- tetragonal BaTaP [P4/nmm]: r²SCAN+rVV10 magnitude of the Ta quadrupole coupling constant 1000 MHz, highest nuclear quadrupole resonance frequency of tantalum 214 MHz, EFG Vzz (P) -1.01 ×10²¹ V/m², quadrupole asymmetry parameter for phosphorus 0.00
- tetragonal Np2O2BrCl [P4mm]: r²SCAN+U magnitude of the Br quadrupole coupling constant 6.81 MHz, highest nuclear quadrupole resonance frequency of bromine 3.81 MHz, EFG Vzz (Cl) -2.27 ×10²¹ V/m², quadrupole asymmetry parameter for chlorine 0.04, magnitude of the Cl quadrupole coupling constant 4.48 MHz, highest nuclear quadrupole resonance frequency of chlorine 2.24 MHz
- monoclinic Sr3CaI2Br6 [C2/m]: r²SCAN+rVV10 magnitude of the I quadrupole coupling constant 197 MHz, highest nuclear quadrupole resonance frequency of iodine 52.8 MHz
- orthorhombic BaCu2AlSe4 [I222]: r²SCAN+rVV10 magnitude of the Cu quadrupole coupling constant 15.1 MHz, highest nuclear quadrupole resonance frequency of copper 8.12 MHz, EFG Vzz (Al) 0.14 ×10²¹ V/m², quadrupole asymmetry parameter for aluminum 0.52, magnitude of the Al quadrupole coupling constant 0.493 MHz, highest nuclear quadrupole resonance frequency of aluminum 0.141 MHz